DFT results

r2SCAN+rVV10 gives the etch step (*O)2Si(CH3)2 + HCl(g) → (*O)2SiCl(CH3) + CH4(g) (HCl replacing CH3) on a-SiO₂ with Si-CH₃ species at an areal density of 4.1 nm⁻² (Si site with initial bond lengths Si-O 1.64, 1.65 Å and Si-C 1.84, 1.85 Å, breaking the 1.84 Å bond, 1.45 nm² cell) (remark: may include the release of crowding strain; one patch of a glass that a learned potential made; one site of one small amorphous model) a new Si-Cl bond length in the product of 2.06 Å.

r2SCAN+rVV10 predicts that the etch step (*Si)2(*SiH)SiH + HCl(g) → (*Si)2SiHCl + *SiH2 (HCl breaking the Si-Si dimer bond; biaxially strained by -2%) on Si(100)-2×1 with the dangling bond of every dimer atom saturated by one H (periodic slab with a lateral area of 1.14 nm²) has a new Si-Cl bond length in the product of 2.07 Å and a new Si-H bond length in the product of 1.48 Å.

r2SCAN+rVV10 gives the reaction Si-H* + SiHCl3 → Si-Cl* + SiH2Cl2 on Si0.5Ge0.5(100)-(2×1), with one H on each dimer atom (1.22 nm² cell) (remark: one random arrangement of the alloy) a Si–Cl bond length of the newly formed bond in the product of 2.08 Å.